{"formula": "Bi3Te2Cl10", "sg": "P-1", "xc": "r2SCAN+rVV10 shifted to the HSE06 gap", "direct-transition absorption coefficient α(589 nm) [per μm]": 12}